DFT results

| Compound | Symmetry | Case | Theory | Remark | Result |
|---|---|---|---|---|---|
| Ta3Nb8 (001) | C2/m | 6.2 Å film | SOGGA | - | work function 3.76 eV |
| Cd2HgZnS4 | P-4m2 | Te substituting for S (next to 2 Cd and 2 Hg), 1 in 16 | hybrid DFT (HSE06) | doubtful: it includes the strain energy of another functional's geometry | substitution energy 0.47 eV |
| La3AgO6 | P2/m | - | DFT (r2SCAN) | - | volume 15.4 Å³ per atom |
| Pd3Se2 | R3 | P substituting for Se, 1 in 14 | DFT-PBEsol | - | substitution energy -0.24 eV |